Computed values

formula  symmetry  theory  remark  result
monoclinic Mg2SnGeAs2P2  C2, No. 5  DFT-PBEsol  -  hole effective mass (harmonic mean over directions) 0.223 m₀; G_VRH 25.41 GPa; E_Hill 66.59 GPa; max. Γ phonon freq. (computed cell) 356.1 cm⁻¹; formation energy referenced to the I-4 phases of Mg2SnGeP4 and Mg2SnGeAs4 3.273 meV per atom; Poisson's ratio from the Hill-averaged bulk and shear moduli 0.310
tetragonal KCdCl2Br  P4/mmm, No. 123  DFT-PBEsol  doubtful  hole effective mass (harmonic mean over directions) 0.504 m₀
Mo4Se5Te3  P3m1  rVV10  -  hole effective mass (harmonic mean over directions) 1.208 m₀; G_VRH 29.21 GPa; E_Hill 72.34 GPa; elastic stiffness coefficient c11 142.3 GPa; elastic stiffness coefficient c12 36.32 GPa
CsLaSSe  R3m  EV93  -  hole effective mass (harmonic mean over directions) 0.942 m₀
Mg4SSe2Te  Pmm2  HISS  doubtful  hole effective mass (harmonic mean over directions) 0.645 m₀
cubic MgZrIrTl  F-43m, No. 216  TM  -  hole effective mass (harmonic mean over directions) 0.507 m₀
tetragonal Sr2CdMoO6  I4/m, No. 87  DFT-r2SCAN  doubtful  hole effective mass (harmonic mean over directions) 4.230 m₀
Cd5MgS4Te2  Pmm2  DFT-PBEsol  -  hole effective mass (harmonic mean over directions) 0.264 m₀; G_VRH 15.71 GPa; E_Hill 42.81 GPa; max. Γ phonon freq. (computed cell) 337.5 cm⁻¹; Poisson's ratio from the Hill-averaged bulk and shear moduli 0.363; longitudinal sound velocity v_l (polycrystalline) 3.849 km/s
SrYAgSe3  Cmcm  DFT-PBEsol  -  hole effective mass (harmonic mean over directions) 0.363 m₀; G_VRH 15.90 GPa; E_Hill 43.17 GPa; Poisson's ratio from the Hill-averaged bulk and shear moduli 0.357; longitudinal sound velocity v_l (polycrystalline) 3.496 km/s
trigonal TiPd2O6  P-31m, No. 162  r2SCAN+rVV10  doubtful  hole effective mass (harmonic mean over directions) 1.867 m₀
monoclinic GaSbTa2O8  P2, No. 3  DFT-PBEsol  -  hole effective mass (harmonic mean over directions) 1.043 m₀; max. Γ phonon freq. (computed cell) 826.8 cm⁻¹
monoclinic Al2S2IBr  Cm, No. 8  rev-vdW-DF2  doubtful  hole effective mass (harmonic mean over directions) 0.731 m₀
monoclinic SnGe3S8  C2/m, No. 12  BEEF-vdW  -  hole effective mass (harmonic mean over directions) 0.727 m₀
monoclinic Sr4SnGeO8  C2/m, No. 12  DFT-HSE06  doubtful  hole effective mass (harmonic mean over directions) 1.448 m₀
monoclinic Na3Ir3SeS5  Cm, No. 8  DFT-PBEsol  doubtful  hole effective mass (harmonic mean over directions) 0.915 m₀
orthorhombic AlBNAs  Amm2, No. 38  r2SCAN+rVV10  doubtful  hole effective mass (harmonic mean over directions) 0.358 m₀